crystal & space group & case & theory & surface energy σ [J/m²] \\
\hline
Ba2YNbO6 & Fm-3m & (110) surface, 8.9 Å film & MACE-MPA-0 (machine-learned potential) & 1.24 \\